Simulation summary

Cd6 S4 Se1 Te1 (C2, No. 5)
functional: LAK
remark: doubtful: it includes the strain energy of another functional's geometry
alloy formation enthalpy from the C2/c parent compounds Cd3S2Se and Cd3S2Te: 3.279 meV atom⁻¹